Computed values

Zr3AlO (Pm-3m) by PBEsol -> incompressibility 147 GPa
GeVO₄ (Cmmm, #65) by r2SCAN+U -> incompressibility 262 GPa
KPt2In5 (Immm) by r²SCAN -> incompressibility 53 GPa
beta′-AgZn (Pm-3m, #221) by r²SCAN -> incompressibility 109 GPa
MgIr2 (P63/mmc) by PBEsol -> incompressibility 217 GPa
NiGeF₆ (R-3, #148) by r2SCAN+U -> incompressibility 41 GPa
Er₃B₅O₁₂ (Pmna, #53) by r²SCAN -> incompressibility 211 GPa
Fe3C-type Pt₃Si by r²SCAN -> incompressibility 221 GPa
CaCoTi(AsO₄)₃ (R3c, #161) by r2SCAN+U -> incompressibility 118 GPa
La₂Pd₂Al (C2/c, #15) by r²SCAN -> incompressibility 80 GPa
Pd₄GaSn (Pnma, #62) by r²SCAN -> incompressibility 131 GPa
GdAu (Cmcm, #63) by r²SCAN -> incompressibility 85 GPa